DFT results

| Formula | Symmetry | Method | Remark | Fermi-level limit for hole doping measured upward from the top of the valence band [eV] | n-type pinning energy below the conduction band minimum [eV] |
|---|---|---|---|---|---|
| RbCdCl3 | Pnma, #62 | r2SCAN+rVV10 with HSE06 band edges | only lower bounds | 0.28 | 0.67 |
| CaCN2 | R-3m | r2SCAN with HSE06 band edges | only lower bounds | 1.00 | 0.03 |
| breyite (CaSiO3) | - | r2SCAN with HSE06 band edges | only lower bounds | 0.89 | 1.00 |
| Be2Sn2As3P | C2, #5 | r2SCAN with HSE06 band edges | - | -0.20 | 0.06 |
| ErMoO4Cl | C2/m | r2SCAN with HSE06 band edges | only lower bounds | 0.86 | -0.01 |
| high-pressure clinoenstatite (MgSiO3) | C2/c, #15 | r2SCAN with HSE06 band edges | only lower bounds | 0.87 | 0.87 |
| ThOSe | P4/nmm, #129 | r2SCAN with HSE06 band edges | - | -0.36 | -1.44 |
| AgIn2SbTe2 | Cmc21 | r2SCAN+rVV10 with HSE06 band edges | - | 0.24 | 0.06 |